First-principles data

compound, space group, case, theory, remark, result
tetragonal Mg5HfAg4, "P4/mmm, No. 123", -, PET-OMAD-S (machine-learned potential), -, atomic volume 18.4 Å^3/atom
orthorhombic BaAl2O4 (barium aluminate), "Ama2, No. 40", "V_Ba^{0} center, 42-atom cell", mBEEF, -, net spin magnetization integrated over the cell 2 μ_B; maximum local spin moment 0.304 μ_B
Cu3Au-type PtCu3, -, "Ru_Pt center, 1 in 8", LDA, doubtful: it includes the strain energy of another functional's geometry, substitutional energy 2.00 eV
tetragonal ordered Ga0.25Al0.75As0.5Sb0.5, "P-4m2, No. 115", "Sn_Ga center, 1 in 4", PET-OMat-S+D3(BJ) (machine-learned potential), -, substitutional energy 0.71 eV
rhombohedral Li2CaAg2As2 (11-20), "R-3m, No. 166", 11.0 Å film, r2SCAN, -, computed minimum vertical band gap 0.147 eV
monoclinic Pb2GeTe2Se, "C2/c, No. 15", -, LDA, doubtful: it includes the strain energy of another functional's geometry, mixing enthalpy with respect to Immm Pb2GeTe3 and Immm Pb2GeSe3 6.484 meV/atom
tetragonal YCuBC, "P4/nmm, No. 129", "Mn_Cu center, 1 in 8", PBEsol, -, DOS near EF (about ±0.4 eV) 0.297 states/eV per atom
rhombohedral MgLaPt4Al2, "R-3m, No. 166", -, r2SCAN, -, DOS near EF (about ±0.4 eV) 0.344 states/eV per atom
cubic Fr2KAlCl6, "Fm-3m, No. 225", "Cs_K center, 1 in 4", HSE06, doubtful: it includes the strain energy of another functional's geometry, substitutional energy 0.32 eV
orthorhombic YPt5Al2, "Fmmm, No. 69", -, PBEsol, -, atomic volume 15.5 Å^3/atom
SrRu2IrGa4, R-3m, "neutral Sr interstitial, 32-atom cell", r²SCAN+SOC, -, DOS near EF (about ±0.4 eV) 0.497 states/eV per atom
tetragonal Ti2Ni2Al (100), "P4/mbm, No. 127", 10.1 Å film, MS-B86bl, doubtful: it includes the strain energy of another functional's geometry, surface energy 2.46 J/m^2
monoclinic RuCo2PtAl4, "C2/m, No. 12", "Ni_Co center, 1 in 8", PET-OMat-S (machine-learned potential), -, substitutional energy -0.09 eV
orthorhombic CaMn4Al8, "Immm, No. 71", "Ca_Al^{0} center (12-fold site), 26-atom cell, from the pure elements", r2SCAN, "doubtful: the cells may be in different spin or electronic states, so their differences needn't come from the stated change", defect formation enthalpy ΔHf 1.20 eV
orthorhombic LaCrS3 (010), "Pnma, No. 62", 7.5 Å film, HSEsol, -, computed Eg 1.16 eV
Sc5Sb4Se, Immm, "(010) surface, 8.6 Å film", r2SCAN, doubtful, DOS near EF (about ±0.2 eV) 0.319 states/eV per atom